Calculated properties

With r2SCAN+rVV10 on r2SCAN geometries, we obtain for cleavage along the (111) plane of cubic strontium titanium oxide (space group No. 221) (cubic perovskite, one atomic plane's atoms partitioned between the two cleaved sides, outermost O on one side and Sr plus O on the other) (remark: not checked against measurements; in r2SCAN the structure is unstable, or nearly so, even before it's strained; this cut was chosen for its relaxed work, and a flat one may break fewer bonds) a rigid-block cohesive strength estimated at the separation of maximum traction in r2SCAN of 36.7 GPa.
Calculations on cleavage along the (0001) plane of rhombohedral antimony tritelluride (space group No. 166) (tetradymite structure, cleaved between atomic planes 2.98 Å apart, Te-terminated on both sides) with optB88-vdW on rescaled r2SCAN+rVV10 geometries (remark: not checked against measurements) yield a maximum cohesive stress σ_max for rigid separation, estimated at the r2SCAN+rVV10 peak position of 1.29 GPa.
Calculations on cleavage along the (101̄0) plane of rhombohedral lithium metaniobate (space group No. 161) (LiNbO3-type structure, a corrugated cut whose sides interlock by 0.24 Å, with O outermost on one side and Li and O on the other) with r2SCAN+rVV10 on r2SCAN geometries (remark: not checked against measurements) yield a rigid-block cohesive strength estimated at the separation of maximum traction in r2SCAN of 37.6 GPa.
With r2SCAN, we obtain for cleavage on the (0001) plane of AlN (space group P63mc) (wurtzite structure, cut between atomic planes 1.90 Å apart, with Al outermost on one side and N on the other) (remark: not checked against measurements) a peak tensile stress in unrelaxed cleavage of 51.2 GPa and an opening displacement at peak traction of 0.6 Å.
With r2SCAN, we obtain for cleavage on the (100) plane of SiC (space group F-43m) (cut between atomic planes 1.09 Å apart, with Si outermost on one side and C on the other) (remark: not checked against measurements) a peak tensile stress in unrelaxed cleavage of 90.3 GPa and an opening displacement at peak traction of 0.6 Å.